[DFT-HSE06] Fe2PdMn2Co4 [C2/m, no. 12] (remark: doubtful: it includes the strain energy of another functional's geometry): formation enthalpy = 0.18 eV per atom
[DFT-PBEsol] LaIn2BiSe4 [P2/m]: formation enthalpy = -0.82 eV per atom
[WC] CuTaVO6 [P1] (remark: not the ground state; doubtful: it includes the strain energy of another functional's geometry): formation enthalpy = -2.14 eV per atom
[DFT (LDA)] KCNS [Pbcm] (remark: doubtful: it includes the strain energy of another functional's geometry): formation enthalpy = -0.49 eV per atom [experimental value: formation enthalpy -200.2 kJ/mol (298 K)]
[TM] TiNi2Si6 [P-3m1, no. 164] (remark: doubtful: it includes the strain energy of another functional's geometry): formation enthalpy = -0.42 eV per atom
[PET-OMAD-S (machine-learned potential)] YCuHf2N4 [Cmcm, no. 63]: formation enthalpy = -1.51 eV per atom
[MS0] Zr4N5 [I4/m, no. 87] (remark: doubtful: it includes the strain energy of another functional's geometry): formation enthalpy = -1.67 eV per atom
[MACE-MPA-0 (machine-learned potential)] LaY2Fe8Ni [R3m, no. 160]: formation enthalpy = -0.04 eV per atom
[DFT-PBEsol] CdHg4Se3STe [C222_1, no. 20]: formation enthalpy = -0.25 eV per atom
[DFT-PBEsol] ScUCo3Ge [P63mc]: formation enthalpy = -0.41 eV per atom
[DFT-r2SCAN] Ni3PdPt4Sn4 [Cm]: formation enthalpy = -0.26 eV per atom
[SG4] CaYS2 [P6_3/mmc, no. 194] (remark: doubtful: it includes the strain energy of another functional's geometry): formation enthalpy = -2.04 eV per atom
[PET-OMAD-S+D3(BJ) (machine-learned potential)] Mg3Se2S [Pm]: formation enthalpy = -1.28 eV per atom
[DFT-HSE06] Sc2Co3Ga [P6_3/mmc, no. 194] (remark: doubtful: it includes the strain energy of another functional's geometry): formation enthalpy = -0.50 eV per atom
[DFT-HSE06] Sc2MoGa5 [I4mm, no. 107] (remark: doubtful: it includes the strain energy of another functional's geometry): formation enthalpy = -0.43 eV per atom
[rMS-RPBEl] ScAg3AsPO8 [Cm, no. 8]: formation enthalpy = -1.44 eV per atom
[DFT-HSE06] BaY3Ru [Pmma, no. 51] (remark: doubtful: it includes the strain energy of another functional's geometry): formation enthalpy = -0.25 eV per atom
[DFT-r2SCAN] InBNP [Cm, no. 8]: formation enthalpy = 0.10 eV per atom
[DFT-PBEsol] HfZrAsP [R3m, no. 160]: formation enthalpy = -1.31 eV per atom
[optB88-vdW] ordered Ga0.5In0.5As [Pmc2_1, no. 26] (remark: doubtful: it includes the strain energy of another functional's geometry): formation enthalpy = -0.27 eV per atom
[SevenNet-0 (machine-learned potential)] IrPt2AgO6 [R3, no. 146]: formation enthalpy = -0.37 eV per atom
[SevenNet-0 (machine-learned potential)] In2GeTe6 [C2/c, no. 15]: formation enthalpy = -0.19 eV per atom
[DFT-PBEsol] Sr3Al2Sn2 [Immm, no. 71]: formation enthalpy = -0.54 eV per atom
[r²SCAN+SOC] La2AgIn3 [P3m1] (remark: doubtful: it includes the strain energy of another functional's geometry): formation enthalpy = -0.64 eV per atom